Computed values

According to r²SCAN + SOC + Boltzmann transport with a constant mean free path, LaPd2Ga3 [P6/mmm, no. 191] (r2SCAN-optimized geometry) (remark: not checked against measurements) has a Δρ_⊥/ρ_0 (orbital, averaged over three axes, Bλ = 100 T·nm) of 3.3 %, a Δρ_⊥/ρ_0 (orbital, averaged over three axes, Bλ = 1000 T·nm) of 61 %, an orbital magnetoresistance with field parallel to current (average of three axes, B times mean free path = 100 T nm) of 1.3 % and an orbital magnetoresistance with field parallel to current (average of three axes, B times mean free path = 1000 T nm) of 18 %.
At the r²SCAN + Boltzmann transport with a constant mean free path level, SrBi3 [Pm-3m, no. 221] (r2SCAN-optimized geometry) (remark: not checked against measurements; without dispersion, so weakly bound layers or chains may lie too far apart) shows a Δρ_⊥/ρ_0 (orbital, averaged over three axes, Bλ = 100 T·nm) of 1.6 %, a Δρ_⊥/ρ_0 (orbital, averaged over three axes, Bλ = 1000 T·nm) of 41 %, an orbital magnetoresistance with field parallel to current (average of three axes, B times mean free path = 100 T nm) of 0.73 % and an orbital magnetoresistance with field parallel to current (average of three axes, B times mean free path = 1000 T nm) of 12 %.
At the LAK + Boltzmann transport with a constant mean free path level, Mg2Ir5GaB2 [P4/mbm, no. 127] (r2SCAN-optimized geometry) (remark: not checked against measurements) shows a Δρ_⊥/ρ_0 (orbital, averaged over three axes, Bλ = 100 T·nm) of 3.7 %, a Δρ_⊥/ρ_0 (orbital, averaged over three axes, Bλ = 1000 T·nm) of 77 %, an orbital magnetoresistance with field parallel to current (average of three axes, B times mean free path = 100 T nm) of 2.0 % and an orbital magnetoresistance with field parallel to current (average of three axes, B times mean free path = 1000 T nm) of 37 %.
According to PBEsol + Boltzmann transport with a constant mean free path, RuAl6 [Cmcm, no. 63] (r²SCAN meta-GGA geometry, axes labelled c, a, b from longest to shortest) (remark: not checked against measurements) has a Δρ_⊥/ρ_0 (orbital, averaged over three axes, Bλ = 100 T·nm) of 3.9 %, a Δρ_⊥/ρ_0 (orbital, averaged over three axes, Bλ = 1000 T·nm) of 110 %, an orbital magnetoresistance with field parallel to current (average of three axes, B times mean free path = 100 T nm) of 2.0 % and an orbital magnetoresistance with field parallel to current (average of three axes, B times mean free path = 1000 T nm) of 21 %.
At the LAK + Boltzmann transport with a constant mean free path level, niobium indium carbide MAX phase (r2SCAN-optimized geometry) (remark: not checked against measurements) shows a Δρ_⊥/ρ_0 (orbital, averaged over three axes, Bλ = 100 T·nm) of 1.0 %, a Δρ_⊥/ρ_0 (orbital, averaged over three axes, Bλ = 1000 T·nm) of 27 %, an orbital magnetoresistance with field parallel to current (average of three axes, B times mean free path = 100 T nm) of 0.53 % and an orbital magnetoresistance with field parallel to current (average of three axes, B times mean free path = 1000 T nm) of 13 %.
According to PBEsol + Boltzmann transport with a constant mean free path, CsCu4S3 [P4/mmm, no. 123] (r2SCAN-optimized geometry) (remark: not checked against measurements) has a Δρ_⊥/ρ_0 (orbital, averaged over three axes, Bλ = 100 T·nm) of 1.4 %, a Δρ_⊥/ρ_0 (orbital, averaged over three axes, Bλ = 1000 T·nm) of 46 %, an orbital magnetoresistance with field parallel to current (average of three axes, B times mean free path = 100 T nm) of 0.41 % and an orbital magnetoresistance with field parallel to current (average of three axes, B times mean free path = 1000 T nm) of 6.6 %.
At the LAK + Boltzmann transport with a constant mean free path level, Y3Ni7B2 [P6_3/mmc, no. 194] (r2SCAN-optimized geometry) (remark: not checked against measurements) shows a Δρ_⊥/ρ_0 (orbital, averaged over three axes, Bλ = 100 T·nm) of 3.4 %, a Δρ_⊥/ρ_0 (orbital, averaged over three axes, Bλ = 1000 T·nm) of 57 %, an orbital magnetoresistance with field parallel to current (average of three axes, B times mean free path = 100 T nm) of 1.6 % and an orbital magnetoresistance with field parallel to current (average of three axes, B times mean free path = 1000 T nm) of 22 %.
According to PBEsol + Boltzmann transport with a constant mean free path, Nb4CuSi [P4/mcc, no. 124] (r2SCAN-optimized geometry) (remark: not checked against measurements) has a Δρ_⊥/ρ_0 (orbital, averaged over three axes, Bλ = 100 T·nm) of 3.9 %, a Δρ_⊥/ρ_0 (orbital, averaged over three axes, Bλ = 1000 T·nm) of 69 %, an orbital magnetoresistance with field parallel to current (average of three axes, B times mean free path = 100 T nm) of 1.5 % and an orbital magnetoresistance with field parallel to current (average of three axes, B times mean free path = 1000 T nm) of 21 %.
At the PBEsol + Boltzmann transport with a constant mean free path level, rock-salt titanium nitride [Fm-3m, no. 225] (r2SCAN-optimized geometry) (remark: not checked against measurements) shows a Δρ_⊥/ρ_0 (orbital, averaged over three axes, Bλ = 100 T·nm) of 0.24 %, a Δρ_⊥/ρ_0 (orbital, averaged over three axes, Bλ = 1000 T·nm) of 8.0 %, an orbital magnetoresistance with field parallel to current (average of three axes, B times mean free path = 100 T nm) of 0.10 % and an orbital magnetoresistance with field parallel to current (average of three axes, B times mean free path = 1000 T nm) of 2.1 %.
At the r²SCAN + SOC + Boltzmann transport with a constant mean free path level, Hf2Zn [I4/mmm, no. 139] (r2SCAN-optimized geometry) (remark: not checked against measurements) shows a Δρ_⊥/ρ_0 (orbital, averaged over three axes, Bλ = 100 T·nm) of 0.68 %, a Δρ_⊥/ρ_0 (orbital, averaged over three axes, Bλ = 1000 T·nm) of 31 %, an orbital magnetoresistance with field parallel to current (average of three axes, B times mean free path = 100 T nm) of 0.37 % and an orbital magnetoresistance with field parallel to current (average of three axes, B times mean free path = 1000 T nm) of 17 %.
At the LAK + Boltzmann transport with a constant mean free path level, YPdGa [Pnma, no. 62] (r²SCAN meta-GGA geometry, axes labelled c, a, b from longest to shortest) (remark: not checked against measurements) shows a Δρ_⊥/ρ_0 (orbital, averaged over three axes, Bλ = 100 T·nm) of 2.3 %, a Δρ_⊥/ρ_0 (orbital, averaged over three axes, Bλ = 1000 T·nm) of 50 %, an orbital magnetoresistance with field parallel to current (average of three axes, B times mean free path = 100 T nm) of 1.3 % and an orbital magnetoresistance with field parallel to current (average of three axes, B times mean free path = 1000 T nm) of 23 %.
According to r²SCAN + Boltzmann transport with a constant mean free path, NaCu4S4 [P-3m1, no. 164] (r2SCAN-optimized geometry) (remark: not checked against measurements) has a Δρ_⊥/ρ_0 (orbital, averaged over three axes, Bλ = 100 T·nm) of 1.0 %, a Δρ_⊥/ρ_0 (orbital, averaged over three axes, Bλ = 1000 T·nm) of 45 %, an orbital magnetoresistance with field parallel to current (average of three axes, B times mean free path = 100 T nm) of 1.6 % and an orbital magnetoresistance with field parallel to current (average of three axes, B times mean free path = 1000 T nm) of 34 %.